Ni<sub>4</sub>BeAs (P2<sub>1</sub>/m, #11) was studied in PBE, where its net moment equals 0.00 μB/atom.